First-principles data

Q: What does LDA give for Si-doped t-Hf0.75Zr0.25O2 (P42/nmc, 3.12% Si on cation sites) (fully relaxed, single Hf23Zr8SiO64 SQS) (remark: not checked against measurements)?
A: The direction-averaged optical permittivity is 5.27.

Q: What does PBEsol give for t-phase ZrO2 (space group P42/nmc) with 6.25 cation% Ba and 12.5 cation% Ta (fully relaxed, single Zr26Ta4Ba2O64 SQS) (remark: not checked against measurements; the tetragonal cell is distorted, and is tetragonal only on average)?
A: The direction-averaged optical permittivity is 5.59.

Q: What does LDA give for tetragonal P42/nmc ZrO2 co-doped with Sc on 3.12% of cation sites and H on 1.56% of anion sites (fully relaxed, single Zr31ScO63H SQS) (remark: not checked against measurements)?
A: The direction-averaged optical permittivity is 5.61.

Q: What does PBEsol give for La,Ti-codoped polar orthorhombic (Pca2_1) Hf0.5Zr0.5O2 with La on 12.5% and Ti on 6.25% of the cation sites and compensating vacancies on 3.12% of the O sites (fully relaxed, single Hf13Zr13La4Ti2O62 SQS) (remark: not checked against measurements)?
A: The direction-averaged optical permittivity is 5.29.

Task: estimate the r²SCAN result for C-doped tetragonal (P42/nmc) Hf0.5Zr0.5O2 with C on 3.12% of anion sites and charge-compensating O vacancies on 3.12% of O sites (fully relaxed, single Hf16Zr16C2O60 SQS) (remark: not checked against measurements; the tetragonal cell is distorted, and is tetragonal only on average).
Answer: direction-averaged optical permittivity 5.16

Q: What does PBEsol give for monoclinic (P21/c) HfO2 with Sr on 3.12% of the cation sites and W on 3.12% of the cation sites (stress-free, one quasi-random Hf30SrWO64 cell) (remark: not checked against measurements)?
A: The direction-averaged optical permittivity is 5.03.

Task: estimate the HSE06 result for Hf0.25Zr0.75O2 (polar orthorhombic Pca2₁) doped with Sr on 6.25% of the cation sublattice and charge-balanced by vacancies on 3.12% of O sites (fully relaxed, single Zr23Hf7Sr2O62 SQS) (remark: not checked against measurements).
Answer: direction-averaged optical permittivity 4.50

Q: What does r²SCAN give for Hf0.5Zr0.5O2 (polar orthorhombic Pca2₁) doped with Ho on 12.5% of the cation sublattice and charge-balanced by vacancies on 3.12% of O sites (fully relaxed, single Hf14Zr14Ho4O62 SQS) (remark: not checked against measurements)?
A: The direction-averaged optical permittivity is 4.72.

Task: estimate the LDA result for Al-substituted m-phase Hf0.25Zr0.75O2 (P21/c) with an Al cation fraction of 12.5% and a compensating O-vacancy fraction of 3.12% (fully relaxed, single Zr21Hf7Al4O62 SQS) (remark: not checked against measurements).
Answer: direction-averaged optical permittivity 5.04

Q: What does PBEsol give for tetragonal (P42/nmc) Hf0.5Zr0.5O2 with Sc on 6.25% of the cation sites and P on 6.25% of the cation sites (stress-free, one quasi-random Hf14Zr14Sc2P2O64 cell) (remark: not checked against measurements; the tetragonal cell is distorted, and is tetragonal only on average; the cell is held, and may deform if free)?
A: The direction-averaged optical permittivity is 5.15.

Q: What does PBEsol give for HfO2 (polar orthorhombic Pca2₁) doped with Na on 6.25% of the cation sublattice and charge-balanced by vacancies on 4.69% of O sites (fully relaxed, single Hf30Na2O61 SQS) (remark: not checked against measurements)?
A: The direction-averaged optical permittivity is 4.92.

Q: What does PBEsol give for monoclinic (P21/c) Hf0.5Zr0.5O2 with Y on 9.38% of the cation sites and V on 9.38% of the cation sites (stress-free, one quasi-random Hf13Zr13Y3V3O64 cell) (remark: not checked against measurements)?
A: The direction-averaged optical permittivity is 5.43.

Q: What does HSE06 give for t-phase HfO2 (space group P42/nmc) with 3.12 cation% Sr and 6.25 cation% Ta (fully relaxed, single Hf29Ta2SrO64 SQS) (remark: not checked against measurements; the tetragonal cell is distorted, and is tetragonal only on average)?
A: The direction-averaged optical permittivity is 4.47.

Task: estimate the PBEsol result for tetragonal P42/nmc Hf0.75Zr0.25O2 with Mg substituting 3.12% of the cation sites and charge-compensating vacancies on 1.56% of the O sites (fully relaxed, single Hf23Zr8MgO63 SQS) (remark: not checked against measurements).
Answer: direction-averaged optical permittivity 5.21

Task: estimate the r2SCAN+rVV10 result for polar orthorhombic (Pca21) ZrO2 with Mg on 6.25% of the cation sites and W on 6.25% of the cation sites (stress-free, one quasi-random Zr28Mg2W2O64 cell) (remark: not checked against measurements).
Answer: direction-averaged optical permittivity 5.09

Task: estimate the r2SCAN+rVV10 result for tetragonal P42/nmc ZrO2 with Eu substituting 6.25% of the cation sites and charge-compensating vacancies on 1.56% of the O sites (fully relaxed, single Zr30Eu2O63 SQS) (remark: not checked against measurements).
Answer: direction-averaged optical permittivity 5.06